crystal	symmetry	system	method	E(ε) − E(0) [meV atom⁻¹]	shear stress [GPa]
Ti3Co3RuAl	C222_1	+2.25% shear, axes [100] and [010]	CHGNet 0.3.0 (machine-learned potential)	0.612	0.710